DFT results

Formula  System  Method  Remark  Result
amorphous In-Ga-Zn-O (In:Ga:Zn = 3:1:1)  O atom (bonded to 2 In and 1 Ga at 1.88 to 2.19 Å), quenched structure 3, no defects  LAK on r2SCAN geometries  such values missed their lab check; a learned potential made the glass; the sign means little, as η is near 1  quadrupole coupling C_Q of ¹⁷O -2.99 MHz
Ru(0001) (clean surface)  reaction Hf(OiPr)4 → Hf(OiPr)3* + OiPr* (Hf(OiPr)4 = tetraisopropoxohafnium), 1.57 nm² periodic slab model  RPBE//r2SCAN+rVV10  not checked against measurements  reaction energy (from the separated reactants to the adsorbed products, with the surface annealed) 0.68 eV